4H-SiC [P6₃mc, no. 186], iron substitutional on silicon (Fe_Si), 4H polytype, charge 0, spin 2, on the hexagonal site of Si, about Cs symmetry, nucleus: Si with 4 C at 1.86 to 1.89 Å, 3.09 Å from the atom with the most spin, the higher in isotropic coupling's size of 2 such | PBEsol on HSE06 geometries (remark: the isotropic part lacks core polarization) | isotropic ²⁹Si hyperfine parameter A_iso -8.10 MHz | b(²⁹Si) (A∥ = a + 2b) -0.92 MHz
c-Si, germanium–chromium defect pair (Ge_Si–Crᵢ), charge +1, spin 5/2, about C2v symmetry, nucleus: Si with 4 Si at 2.33 to 2.35 Å, 4.8 Å from the atom with the most spin, mean of 2 alike | DD-PBE0 on HSE06 geometries (remark: the isotropic part lacks core polarization) | isotropic ²⁹Si hyperfine parameter A_iso -3.44 MHz | b(²⁹Si) (A∥ = a + 2b) -0.30 MHz
alpha-quartz SiO₂, hydrogen–hydrogen defect pair (Hᵢ–Hᵢ), charge -1, spin 1/2, about C2 symmetry, nucleus: Si with 4 O at 1.58 to 1.63 Å, 2.71 Å from the atom with the most spin, mean of 2 alike | DFT-HSE06 (remark: this charge is never the stable one; the isotropic part lacks core polarization) | isotropic ²⁹Si hyperfine parameter A_iso -2.05 MHz | b(²⁹Si) (A∥ = a + 2b) -0.42 MHz
sinoite (Si₂N₂O), nitrogen–hydrogen defect pair (N_O–Hᵢ), charge -1, spin 1/2, about Cs symmetry, nucleus: Si with 4 N at 1.70 to 1.82 Å, with the most spin, mean of 2 alike | DD-PBE0 on HSE06 geometries (remark: this charge is never the stable one; the isotropic part lacks core polarization) | isotropic ²⁹Si hyperfine parameter A_iso -84.0 MHz | b(²⁹Si) (A∥ = a + 2b) -18.6 MHz